{"compound": "amorphous Ta2O5 surface at a coverage of 4.7 OH per nm²", "system": "O atom (in C8H20N2OTa; bonded to H and Ta) of the adsorbed product of the step O-Ta(NtBu)(NEt2)2* + H2O → O-Ta(NtBu)(NEt2)(OH)* + HNEt2 (earlier: Ta(NtBu)(NEt2)3 binds at O-H and loses NEt2 as HNEt2), 0.79 nm⁻² coverage", "method": "r2SCAN on r2SCAN+rVV10 geometries", "remark": "one small patch, and a learned potential made the glass; the surface is metastable, as it has a lower form; the product may have lower forms", "ground-state Bader charge of O [e]": -1.24, "atoms-in-molecules (AIM) charge on O with the core vacancy present and its charge counted [e]": -0.73, "Bader electron gain ΔN of the adsorbate in response to core ionization (overestimates the transferred charge)": 0.13}
{"compound": "hydroxyl-terminated hexagonal La2O3(0001) with a surface OH density of 10.0 nm⁻²", "system": "surface O atom (bonded to 2 La, and to Ti of the adsorbate; level with the adsorbate-free surface's top heavy atom; one of 2 alike) beside the adsorbed product of the step O-H* + O-Ti(NMe2)3* → (O)2Ti(NMe2)2* + HNMe2 (earlier: Ti(NMe2)4 binds at O-H and loses NMe2 as HNMe2), 0.83 nm⁻² coverage", "method": "r2SCAN on r2SCAN+rVV10 geometries", "remark": "one of several forms of this termination; the surface is metastable, as it has a lower form; the product may have lower forms; a little less sure, as it converged slowly", "atoms-in-molecules (AIM) charge on O with the core vacancy present and its charge counted [e]": -0.76}
{"compound": "bare anatase TiO2(101)", "system": "O atom (bonded to C; one of 4 alike) of intact adsorbed Mo(CO)6, coverage 0.86 per nm²", "method": "r2SCAN on r2SCAN+rVV10 geometries", "ground-state Bader charge of O [e]": -1.16, "atoms-in-molecules (AIM) charge on O with the core vacancy present and its charge counted [e]": -0.70, "Bader electron gain ΔN of the adsorbate in response to core ionization (overestimates the transferred charge)": 0.07, "range (max − min) of O 1s shifts over like atoms in the initial-state approximation [eV]": 0.09}
{"compound": "MgO", "space_group": "No. 225", "system": "Al_{Mg}-F_{O} complex, charge 0, atom: O with 1 Al at 1.92 Å and 5 Mg at 2.14 to 2.24 Å, 1.9 Å from the defect", "method": "r²SCAN", "ground-state Bader charge of O [e]": -1.70, "defect-induced change in the Bader charge on oxygen [e]": -0.03}
{"compound": "pristine monoclinic HfO2(-111)", "system": "surface O atom (bonded to Hf, and to W of the adsorbate; 1.2 Å above the adsorbate-free surface's top heavy atom) beside reacted WCl6 (split into Cl5W (on Hf and O) and Cl (on Hf)), 0.76 nm⁻² coverage", "method": "r2SCAN on r2SCAN+rVV10 geometries", "remark": "other products may be lower; less sure, as electrons probably drifted into a level that the hole pulls down", "atoms-in-molecules (AIM) charge on O with the core vacancy present and its charge counted [e]": -0.64}
{"compound": "hydroxyl-terminated α-Al2O3(0001) at a bridging OH coverage of 15.3 nm⁻²", "system": "O atom (in C4FeO4; bonded to C; 2.7 Å above the adsorbate-free surface's top heavy atom; one of 2 alike) of the adsorbed product of the step Fe(CO)5 → Fe(CO)4* + CO, 0.73 nm⁻² coverage", "method": "r2SCAN on r2SCAN+rVV10 geometries", "remark": "the product may have lower forms", "ground-state Bader charge of O [e]": -1.15, "range (max − min) of O 1s shifts over like atoms in the initial-state approximation [eV]": 0.06}
{"compound": "monoclinic Ga2O3", "system": "Zn_{Ga}-V_{O} complex, charge state +1, O site with 3 Ga neighbours at 1.84–1.94 Å and Ga site with 4 O neighbours at 1.84–1.87 Å", "method": "r²SCAN", "net Bader charge of one oxygen atom located 3.6 Å from the centre of the defect [e]": -1.30, "net Bader charge of one oxygen atom located 3.7 Å from the centre of the defect [e]": -1.30, "net Bader charge of one oxygen atom located 3.8 Å from the centre of the defect [e]": -1.30, "q_Bader(O) averaged over 2 atoms 3.9 Å from the defect center [e]": -1.31, "net Bader charge of one oxygen atom located 4.0 Å from the centre of the defect [e]": -1.30, "net Bader charge of one gallium atom located 4.2 Å from the centre of the defect [e]": 1.90}
{"compound": "ordered Hf0.5Zr0.5O2", "space_group": "No. 7", "system": "C_{O}-Ga_{Hf} complex, polar orthorhombic phase, alternating Hf/Zr (001) layers, charge state +1, O site coordinated by 2 Hf (2.12–2.24 Å) and 2 Zr (2.15–2.26 Å)", "method": "r²SCAN", "net Bader charge of one oxygen atom located 2.0 Å from the centre of the defect [e]": -1.25, "net Bader charge of one oxygen atom located 2.1 Å from the centre of the defect [e]": -1.22, "net Bader charge of one oxygen atom located 2.3 Å from the centre of the defect [e]": -1.35, "q_Bader(O) averaged over 2 atoms 2.7 Å from the defect center [e]": -1.33, "net Bader charge of one zirconium atom located 2.8 Å from the centre of the defect [e]": 2.56, "net Bader charge of one oxygen atom located 2.8 Å from the centre of the defect [e]": -1.32}